First-principles data

With HISS, we obtain for the (10-10) surface of Pd3Mo [R-3m] (7.9 Å thick) a calculated band gap of 0.00 eV.
With PBEsol, we obtain for a neutral I vacancy (4-fold site) in KYIn2I6 [R3] (30-atom cell, from the pure elements) a formation energy of 3.03 eV.
Calculations on neutral Mg(Y) in SnYMg2N [P4/mmm] (30-atom supercell) with r2SCAN yield a density of states within about 0.4 eV of the Fermi level of 0.121 states/eV per atom.
With PBEsol, we obtain for Cd(Ti) in η-Cu3Ti3O (site fraction 1/12) a substitution energy of 1.57 eV.